We ran r²SCAN on CaAsS₃ in P2₁/c and found that its atomic volume is 23.5 Å3/atom.